First-principles data

- GaRuO4 (space group Cmmm): r2SCAN E_form -1.45 eV/atom
- BaAlGe5O2N7 (space group P1): r2SCAN E_form -0.89 eV/atom
- Ti2VC3 (space group Immm): r2SCAN E_form -0.83 eV/atom
- Ca4MgO5 (space group C2/m): r2SCAN E_form -3.11 eV/atom
- Ti4TaC4 (space group I4/m): r2SCAN E_form -0.90 eV/atom
- BaCa2O3 (space group P-3m1): r2SCAN E_form -2.99 eV/atom
- pyroxene-type BiGaO3: r²SCAN+rVV10 E_form -1.74 eV/atom
- LaNb2Os2 (space group I4/mmm): r²SCAN+rVV10 E_form -0.23 eV/atom